{"formula": "Zr3TaSe7Te", "sg": "Cm", "case": "sheet, 1 layer", "xc": "HSE06+D3(BJ)", "remark": "doubtful: it includes the strain energy of another functional's geometry", "formation energy [eV/atom]": -1.11}
{"formula": "La2ScFeO6", "sg": "P-1", "case": "neutral vacant oxygen site (site 2 of 3), relative to the pure elements, supercell of 30 atoms", "xc": "r²SCAN", "remark": "not the ground state", "formation energy [eV]": 5.23}
{"formula": "Ti6CO2", "sg": "P-31m", "xc": "LAK", "density of states within about 0.4 eV of the Fermi level [states/eV per atom]": 0.708}
{"formula": "BaTlAs", "sg": "P3m1", "case": "(11-20) surface, 9.2 Å thick film", "xc": "MGGAC", "electron affinity [eV]": 2.53}
{"formula": "inverse Heusler Fe2NiGa", "xc": "SevenNet-0 (machine-learned potential)", "formation energy [eV/atom]": -0.20}
{"formula": "monoclinic magnesium tungsten oxide", "case": "magnesium-site bismuth, 1-in-4 replacement", "xc": "r²SCAN+rVV10", "net spin moment of the cell [μB]": 1, "largest spin moment on one atom [μB]": 0.231}
{"formula": "Au4GeSb3", "sg": "Pm-3m", "case": "neutral antimony-on-germanium antisite, calculated in a cell of 32 atoms", "xc": "v2-sregTM", "density of states within about 0.4 eV of the Fermi level [states/eV per atom]": 0.457}
{"formula": "WMo2Cr", "sg": "P4/mmm", "case": "(110) surface, 6.5 Å thick film", "xc": "MS-PBEl", "work function [eV]": 4.63}
{"formula": "Ba2LaCo2TaO8", "sg": "P4/mmm", "case": "neutral lanthanum-on-barium antisite, calculated in a cell of 28 atoms", "xc": "N12-SX", "net spin moment of the cell [μB]": 5, "largest spin moment on one atom [μB]": 1.827}
{"formula": "In2Ga3P4As", "sg": "Cm", "xc": "DFT-LDA", "electron effective mass [m_e]": 0.05}
{"formula": "β-elemental mercury", "case": "neutral mercury self-interstitial, relative to the pure elements, supercell of 32 atoms", "xc": "GGA-PBEsol", "formation energy [eV]": 0.42}
{"formula": "V2CS", "sg": "R-3m", "case": "sulfur-site selenium, 1-in-7 replacement", "xc": "HSE", "density of states within about 0.4 eV of the Fermi level [states/eV per atom]": 0.459}
{"formula": "La6BiSe5", "sg": "C2/m", "case": "selenium-site sulfur (site 1 of 3), 1-in-15 replacement", "xc": "GGA-PBEsol", "substitution energy [eV]": -0.38}
{"formula": "SrIr2Ge2", "sg": "I4/mmm", "case": "(100) surface, 6.3 Å thick film", "xc": "GGA-PBEsol", "work function [eV]": 3.95}
{"formula": "YAu2GaAl", "sg": "P4/nmm", "case": "neutral vacant gallium site, relative to the pure elements, supercell of 30 atoms", "xc": "AM05", "remark": "doubtful: it includes the strain energy of another functional's geometry", "formation energy [eV]": 1.65}
{"formula": "La4PdAg3", "sg": "P4/mmm", "xc": "PET-OMat-S (machine-learned potential)", "lowest optical phonon at the zone centre (negative if imaginary) [cm⁻¹]": 21.31}
{"formula": "Sr2MoAlO6", "sg": "Fm-3m", "xc": "PBEsol+DMFT", "largest lasting moment of a d shell in the paramagnet [μB]": 0.641, "largest instantaneous moment of a d shell [μB]": 1.664}
{"formula": "Ti2Co2NiSi4", "sg": "P-3m1", "xc": "GGA-PBEsol", "volume [Å³/atom]": 13.6}
{"formula": "tetragonal SiS2", "sg": "I-42d", "case": "In substituting for Si, 1 in 16", "xc": "HSE", "net spin moment of the cell [μB]": 1, "largest spin moment on one atom [μB]": 0.095}
{"formula": "Sr4SbBr5", "sg": "C2/m", "case": "(010) surface, 9.2 Å film", "xc": "HISS", "electron affinity [eV]": 2.43}
{"formula": "wurtzite-stannite Cu2HgSiSe4", "case": "mercury-site iron, 1-in-4 replacement", "xc": "N12", "remark": "doubtful: it includes the strain energy of another functional's geometry", "substitution energy [eV]": 0.75}
{"formula": "Co2ZnAl3", "sg": "P4/mmm", "case": "(101) surface, 5.5 Å thick film", "xc": "r²SCAN", "remark": "doubtful", "work function [eV]": 4.12}
{"formula": "MgY4Ag5", "sg": "P4/mmm", "case": "neutral Ag vacancy (site 3 of 3), 40-atom cell", "xc": "r²SCAN+D3(BJ)-ATM", "density of states within about 0.4 eV of the Fermi level [states/eV per atom]": 0.670}
{"formula": "WO3 (tungstic oxide)", "sg": "P-42_1m", "case": "tungsten-site cobalt, 1-in-8 replacement", "experiment": "undoped WO3 (monoclinic): band gap = 2.6 eV (approximate value)", "xc": "r²SCAN", "calculated widest gap near the Fermi level [eV]": 0.480, "calculated gap between filled and empty levels [eV]": 0.137}